Calculations on Co2Nb4N (space group Fd-3m) with DFT (r2SCAN) yield a maximum phonon wavenumber of 563 cm⁻¹, an average phonon wavenumber of 232 cm⁻¹, a θ_D (from mean phonon frequency) of 445 K, a maximum phonon gap width Δω_max of 229 cm⁻¹, an energy of zero-point lattice vibrations of 43.1 meV/atom and a specific isochoric heat capacity c_v at T = 298 K of 0.307 J g⁻¹ K⁻¹.
Calculations on Y2MgTe4 (space group C2/m) (at 300 K) with r²SCAN+rVV10 yield a wavenumber below which vibrational modes carry 50% of the heat current of 38 cm⁻¹ and a wavenumber below which vibrational modes carry 90% of the heat current of 94 cm⁻¹.
With r²SCAN+SOC, we obtain for conduction-band electrons in BaO2 (space group Cmce) a largest ratio of power factor to scattering time at 300 K of 10 ×10¹⁰ W/(m K² s), a largest ratio of power factor to scattering time at 600 K of 15 ×10¹⁰ W/(m K² s) and a largest ratio of power factor to scattering time at 900 K of 16 ×10¹⁰ W/(m K² s).
Calculations on MgB7 (space group Imma) with DFT (r2SCAN) yield a dν/dP of the highest-wavenumber mode of 6.1 cm-1/GPa, a Grueneisen coefficient of the highest-lying vibrational mode of 1.11, a lowest Grüneisen parameter among modes from 50 cm-1 upward of 0.41 and a B of 188 GPa.
Calculations on GaSiPS (space group P3m1) with r²SCAN and r²SCAN+rVV10 (remark: signs depend on the cell's orientation) yield a lattice contribution to the linear electro-optic coefficient r33 of -0.56 pm/V, a lattice contribution to the linear electro-optic coefficient r51 of -0.22 pm/V, a lattice contribution to the linear electro-optic coefficient r22 of 0.04 pm/V and a lattice contribution to the linear electro-optic coefficient r13 of -0.09 pm/V.
Calculations on MgCl2·H2O (space group Pnma) with r²SCAN+rVV10 yield an energy above the ground-state hull of 0.0 meV/atom, a cohesive energy (E_coh) of 3.69 eV atom⁻¹ and a density of 2.10 g cm⁻³.
With r²SCAN and r²SCAN+rVV10, we obtain for Cu3NbTe3S (space group R3m) (remark: signs depend on the cell's orientation) an electrooptic constant r22 of -1.72 pm/V, an electrooptic constant r33 of 0.42 pm/V, an electrooptic constant r51 of -0.36 pm/V and an electrooptic constant r13 of 0.04 pm/V.
Calculations on CaB3O5(OH) (space group Pna21) with DFT (r2SCAN) yield an electron Fröhlich coupling constant of 2.66, an electron-polaron binding energy E_b of 213 meV, a polaron-renormalized electron effective mass of 1.1 m_e, a Fröhlich coupling constant α for holes of 10.4 and a mean longitudinal optical phonon energy of 77 meV.